Within ωB97M-V//PBE0-D3(BJ), the gas-phase reaction Ru(EtCp)(dmpd) + H2O → Ru(EtCp)(OH) + Hdmpd (dmpd: 2,4-dimethylpentadienyl) (remark: not checked against measurements; the saddle lies below the separated products; the barrier from the reactants' complex may be much higher) is found to have an activation enthalpy at 298 K (one step, from separated reactants) of 94.0 kJ/mol, a Gibbs energy of activation at 298 K and 1 bar (one step, from separated reactants) of 141 kJ/mol, a Gibbs energy of activation at 500 K and 1 bar (one step, from separated reactants) of 174 kJ/mol and a Gibbs energy of activation at 700 K and 1 bar (one step, from separated reactants) of 206 kJ/mol.

Pt7Cu intermetallic (space group No. 225) (r2SCAN lattice parameters and atomic positions) was studied in DFT-HSE06, where its product ρλ of resistivity and mean free path (constant mean free path) equals 5.58 ×10⁻¹⁶ Ω m².

Within DD-RSH-CAM, a Sc substitutional on Si (Sc_Si) in sinoite (disilicon dinitride oxide) is found to have a distance from the Sc atom to its nearest neighbour, N (charge -3) of 2.04 Å and a displacement of the Sc atom from the lattice site (charge -3) of 0.49 Å.

Within DFT-r2SCAN, an O atom (bonded to 3 In and 1 Ga; 3.56 Å from the defect) at interstitial H (charge -1; as a hydroxyl; nearest metals In at 2.7 Å, In at 2.7 Å, In at 3.0 Å, In at 3.3 Å and In at 3.5 Å) in amorphous oxide with a metal composition of In:Ga:Zn = 3:1:1 (remark: not checked against measurements; a learned potential made the glass; it may ionize in a larger cell; metals trap two of the electrons, and in HSE06 such forms are almost never as stable as charge +1; without the cell's charged background, about 0.2 eV higher per unit of positive charge; with the core hole its sign may differ) is found to have an initial-state O 1s binding-energy shift (relative to its element's mean in the defect-free film) of 0.45 eV and an initial-state O 1s binding-energy shift (relative to the same atom without the defect) of 0.15 eV.

Within DFT-r2SCAN, rocksalt-structured GaN with 4.17% of its cation sites taken by Zn and 2.08% by Nb (cell and ions relaxed to zero stress, single Ga45Zn2NbN48 SQS cell) (remark: the same calculation in r2SCAN+rVV10 missed its lab check) is found to have an energy relative to the wurtzite phase of 888.1 meV per formula unit.

an isolated system of one neutral manganese atom and one neutral yttrium atom (CM-frame energies, classical scattering off the repulsive wall of the lowest electronic state found) was studied in scalar-relativistic PBE0 (remark: not checked against measurements), where its momentum-transfer cross section (at 100 eV) equals 3.63 Å², its momentum-transfer cross section (at 300 eV) equals 2.35 Å², its momentum-transfer cross section (at 1000 eV) equals 1.33 Å² and its momentum-transfer cross section (at 3000 eV) equals 0.675 Å².

A C atom (in CH3; bonded to 3 H, and to Si of the surface) of reacted AlMe2(OiPr) (split into C4H10AlO (on Si) and CH3 (on Si)) on p(2×2) asymmetric-dimer reconstruction of clean Si(100) (adsorbed at a surface density of 0.85 × 10¹⁴ per cm²) was studied in r2SCAN ΔSCF on r2SCAN+rVV10 geometries (remark: not checked against measurements; other products may be lower), where its core-level C 1s binding-energy shift (relative to C bonded to 3 H and Al in gaseous AlMe2(OiPr)) equals -0.58 eV, its initial-state part of the C 1s shift (relative to C bonded to 3 H and Al in gaseous AlMe2(OiPr)) equals 1.44 eV and its final-state (screening) part of the C 1s shift (relative to C bonded to 3 H and Al in gaseous AlMe2(OiPr)) equals -2.02 eV.

nitrogen substituting for sulfur in a free-standing black-phosphorus-like puckered GeS monolayer was studied in rev-vdW-DF2, where its most stable charge with Fermi level in mid gap equals -1 e.